Simulation summary

Calculations on a single adatom of Co on Ru(0001) with one quarter of its top-layer sites taken by Mo with r2SCAN+rVV10 (remark: the added element's arrangement is assumed) yield a shortest distance to an Ru atom at the transition state of the lowest-barrier hop of 2.35 Å, an adatom height at the transition state of the easiest hop, relative to the clean surface's outermost atom of 1.93 Å, a Bader charge at the transition state of the lowest-barrier hop of 0.12 e and an adatom local spin magnetic moment, magnitude, by Hirshfeld analysis at the saddle of the minimum-barrier hop of 2.14 μB.